Simulation summary

At the r2SCAN on HSE06 geometries level, a vanadium dopant on an Al site in sapphire (aluminium oxide) (charge -1, spin 3/2, about C3 symmetry, nucleus: O with 3 Al at 1.81 to 1.96 Å and 1 V at 2.08 Å, 2.08 Å from the atom with the most spin, mean of 3 alike) (remark: in a test radical the isotropic part was over 25% off the all-electron value) shows an isotropic ¹⁷O hyperfine coupling a of -0.85 MHz and an axial ¹⁷O hyperfine coupling b (A∥ = a + 2b) of 0.54 MHz.

At the DD-PBE0 on HSE06 geometries level, a defect pair of Li at an interstitial site and a Mg dopant on a Si site (Liᵢ–Mg_Si) in α-quartz silicon(IV) oxide (charge 0, spin 1/2, about C1 symmetry, nucleus: O with 2 Si at 1.59 to 1.63 Å, 2.53 Å from the atom with the most spin) shows an isotropic ¹⁷O hyperfine coupling a of -2.85 MHz, an axial ¹⁷O hyperfine coupling b (A∥ = a + 2b) of -6.28 MHz, a quadrupole coupling eQVzz/h of ¹⁷O of -5.31 MHz and a net spin on the atom (in its Voronoi cell) of 0.029 electrons.

According to r2SCAN on HSE06 geometries, Pb on Hf's site in monoclinic HfO2 [P21/c] (charge +1, spin 1/2, about C1 symmetry, nucleus: O with 2 Hf at 2.14 to 2.17 Å and 1 Pb at 2.35 Å, with the most spin) (remark: in a test radical the isotropic part was over 25% off the all-electron value) has an isotropic ¹⁷O hyperfine coupling a of -70.2 MHz and an axial ¹⁷O hyperfine coupling b (A∥ = a + 2b) of -90.8 MHz.

At the r2SCAN on HSE06 geometries level, a defect pair of a Ti dopant on a Zr site and a Mg dopant on a Zr site (Ti_Zr–Mg_Zr) in m-zirconium oxide (charge -1, spin 1/2, about C1 symmetry, nucleus: O with 1 Mg at 2.17 Å and 2 Zr at 2.21 to 2.26 Å, with the most spin) (remark: this charge is never the stable one; in a test radical the isotropic part was over 25% off the all-electron value) shows an isotropic ¹⁷O hyperfine coupling a of -90.2 MHz and an axial ¹⁷O hyperfine coupling b (A∥ = a + 2b) of -116 MHz.

At the hybrid DFT (HSE06) level, Al on Mg's site next to B on Mg's site in MgO [Fm-3m] (charge +1, spin 1/2, about Cs symmetry, nucleus: O with 6 Mg at 2.09 to 2.12 Å, 2.99 Å from the atom with the most spin) shows an isotropic ¹⁷O hyperfine coupling a of -7.66 MHz, an axial ¹⁷O hyperfine coupling b (A∥ = a + 2b) of -0.35 MHz, a quadrupole coupling eQVzz/h of ¹⁷O of 0.46 MHz, a field-gradient asymmetry η of 0.02, a net spin on the atom (in its Voronoi cell) of 0.002 electrons and a net s spin on the atom (in its PAW sphere) of 0.001 electrons.

According to DD-PBE0 on HSE06 geometries, a Cu dopant on a Hf site (Cu_Hf) in hafnium(IV) silicate (HfSiO₄) [I4₁/amd] (charge -2, spin 1/2, about C2v symmetry, nucleus: O with 1 Si at 1.63 Å and 2 Hf at 2.10 to 2.31 Å, 4.52 Å from the atom with the most spin, mean of 2 alike) has an isotropic ¹⁷O hyperfine coupling a of -1.68 MHz, an axial ¹⁷O hyperfine coupling b (A∥ = a + 2b) of -0.56 MHz, a quadrupole coupling eQVzz/h of ¹⁷O of -2.99 MHz and a net spin on the atom (in its Voronoi cell) of 0.003 electrons.

At the r2SCAN on HSE06 geometries level, a defect pair of a Sc dopant on a Hf site and a La dopant on a Zr site (Sc_Hf–La_Zr) in hafnium zirconate (HfZrO₄) [Pc] (polar orthorhombic phase, Hf and Zr in alternate (001) planes, charge -1, spin 1/2, about C1 symmetry, nucleus: O with 1 Zr at 2.11 Å, 2 Hf at 2.13 to 2.25 Å and 1 La at 2.46 Å, 4.68 Å from the atom with the most spin) (remark: this charge is never the stable one; in a test radical the isotropic part was over 25% off the all-electron value) shows an isotropic ¹⁷O hyperfine coupling a of -4.39 MHz and an axial ¹⁷O hyperfine coupling b (A∥ = a + 2b) of -3.46 MHz.

At the hybrid DFT (HSE06) level, a Hg dopant on a Ga site (Hg_Ga) in β-gallia (charge +1, spin 1, on the Ga site with 6 O at a mean 2.00 Å, about Cs symmetry, nucleus: O with 3 Ga at 1.89 to 2.13 Å and 1 Hg at 2.14 Å, 2.14 Å from the atom with the most spin) shows an isotropic ¹⁷O hyperfine coupling a of -24.3 MHz, an axial ¹⁷O hyperfine coupling b (A∥ = a + 2b) of -23.3 MHz, a quadrupole coupling eQVzz/h of ¹⁷O of -4.59 MHz, a field-gradient asymmetry η of 0.75, a net spin on the atom (in its Voronoi cell) of 0.271 electrons and a net s spin on the atom (in its PAW sphere) of 0.008 electrons.

At the r2SCAN on HSE06 geometries level, a defect pair of H at an interstitial site and an Al dopant on an Y site (Hᵢ–Al_Y) in cubic yttrium(III) oxide (charge +2, spin 1/2, on the Y site with 6 O at a mean 2.28 Å, about C1 symmetry, nucleus: O with 1 Al at 1.82 Å and 3 Y at 2.38 to 2.60 Å, 2.93 Å from the atom with the most spin) (remark: in a test radical the isotropic part was over 25% off the all-electron value) shows an isotropic ¹⁷O hyperfine coupling a of -7.46 MHz and an axial ¹⁷O hyperfine coupling b (A∥ = a + 2b) of -8.57 MHz.

At the DD-PBE0 on HSE06 geometries level, a Hg dopant on a Ge site (Hg_Ge) in rutile germanium oxide [P4₂/mnm] (charge +1, spin 1/2, about D2h symmetry, nucleus: O with 2 Ge at 1.87 to 1.94 Å and 1 Hg at 2.00 Å, 2.0 Å from the atom with the most spin, mean of 4 alike) shows an isotropic ¹⁷O hyperfine coupling a of -11.6 MHz, an axial ¹⁷O hyperfine coupling b (A∥ = a + 2b) of -8.59 MHz, a quadrupole coupling eQVzz/h of ¹⁷O of 11.5 MHz and a net spin on the atom (in its Voronoi cell) of 0.045 electrons.

At the r2SCAN on HSE06 geometries level, a Mo dopant on a Zn site (Mo_Zn) in zinc monoxide (ZnO) (charge +2, spin 1, about C3v symmetry, nucleus: O with 3 Zn at 1.97 Å and 1 Mo at 2.19 Å, 2.19 Å from the atom with the most spin) (remark: in a test radical the isotropic part was over 25% off the all-electron value) shows an isotropic ¹⁷O hyperfine coupling a of -1.10 MHz and an axial ¹⁷O hyperfine coupling b (A∥ = a + 2b) of 1.01 MHz.